According to HSE06 ΔSCF on r2SCAN+rVV10 geometries, a surface Zn atom (bonded to 3 O, and to O of the adsorbate; 1.6 Å below the adsorbate-free surface's top heavy atom) beside reacted hexafluoroacetylacetone (enol) (split into C5HF6O2 (on In and Zn) and H (on O)) on bare a-InGaZnO4 (0.86 nm⁻² coverage) (remark: its lab check passed, but had no case like this; one small patch, and a learned potential made the glass; other products may be lower) has a Zn 2p3/2 CLS relative to the substrate component of 0.40 eV.
At the HSE06 ΔSCF on r2SCAN+rVV10 geometries level, a surface Zn atom (bonded to 4 O, and to N of the adsorbate; 0.7 Å below the adsorbate-free surface's top heavy atom) beside the adsorbed product of the step O-H* + Sn(NMe2)4 → O-Sn(NMe2)3* + HNMe2 on hydroxylated wurtzite ZnO(0001), with 5.6 bridging OH per nm² (coverage 0.92 per nm²) (remark: its lab check passed, but had no case like this; the slab has an unscreened polarization field; the slab's own field lowers the top's lines by roughly 0.2 eV against the substrate's; the product may have lower forms) shows a Zn 2p3/2 CLS relative to the substrate component of 0.14 eV.